Simulation summary

r2SCAN+rVV10//rev-vdW-DF2 predicts that the reaction Ti(N(CH3)2)2Cl2* + Al* → Ti(N(CH3)2)2Cl* + AlCl* on Al-terminated Al3Ti(110) (remark: this method puts whole depositions too far uphill) has a reaction energy (each species adsorbed separately) of -0.19 eV.
optB88-vdW//r2SCAN+rVV10 predicts that the reaction AlMe2(OiPr) → AlMe(OiPr)* + Me* (AlMe2(OiPr) = isopropoxodimethylaluminium) at a full inhibitor layer of (dimethylamino)trimethylsilane (bound by SiMe3(NMe2) → SiC5H14N* + ½ H2; 1.9 per nm²), less one molecule per cell, on bare Ru(0001) slab (slab cell with a surface area of 1.57 nm²) (remark: not checked against measurements) has a reaction energy (from the separated reactants to the adsorbed products) of -2.49 eV.